1T-vanadium ditelluride was studied in LDA (VWN), where its density of states within about 0.2 eV of the Fermi energy equals 0.895 states/eV per atom, its mean Fermi velocity ⟨vF⟩ equals 2.895 10⁵ m/s and its highest spin moment of any atom equals 0.001 μB.

Experimentally, ZrO2 (cubic fluorite, Fm-3m) at ambient pressure has a band gap of 5.8 eV (indirect). c-zirconium dioxide (pressure: 6 GPa) was studied in PBE0, where its computed Eg equals 5.87 eV.

monoclinic Zn₆S₅Te (Cm, No. 8) ([100] axis strained uniaxially by +2%) was studied in PBE, where its hole eff. mass (directional harmonic avg.) equals 0.312 m_e, its total energy per atom referenced to zero strain equals 2.121 meV/atom and its uniaxial normal stress (compression negative) equals 1.645 GPa.

rhombohedral ordered HgSe₀.₅Te₀.₅ (R3̄m, No. 166) was studied in PW91, where its computed Eg equals 0.00 eV.

monoclinic ordered PbS₀.₅Se₀.₅ (C2/m, No. 12) (ε_biax = +2% in the (001) plane) was studied in r2SCAN, where its total energy per atom referenced to zero strain equals 6.867 meV/atom and its direction-averaged in-plane stress σip (positive for tension) equals 1.952 GPa.

rhombohedral PbGeAs₂ (R3m, No. 160) was studied in PET-OMAD-S+D3(BJ) (machine-learned potential), where its lowest zone-center optical phonon frequency (negative if imaginary) equals 18.80 cm^-1.

Experimentally, unstrained Cu2O (Pn-3m) has a density of 6 g/cm³ (293 to 298 K). Within PBEsol, cuprite (copper(I) oxide) (ε_biax = -1.5% in the (001) plane) is found to have a mass per unit volume of 6.295 g/cm3, an average nearest-neighbor distance of 1.831 Å, a shortest bond length from O to its first coordination sphere of 1.831 Å, a longest center-to-vertex distance in the O coordination polyhedron of 1.831 Å and an out-of-plane strain ε⊥ for the (001) orientation of 2.652 %.

Within PBEsol, orthorhombic titanium hafnium niobium carbide Ti₂Hf₃Nb₂C₇ (Imm2, No. 44) (pressure: 20 GPa) is found to have a cell parameter a of 3.100 Å, a lattice parameter b of 4.388 Å, a c of 21.65 Å, a mass per unit volume of 10.16 g/cm3, an average nearest-neighbor distance of 2.165 Å and a shortest bond length from Ti to its first coordination sphere of 2.113 Å.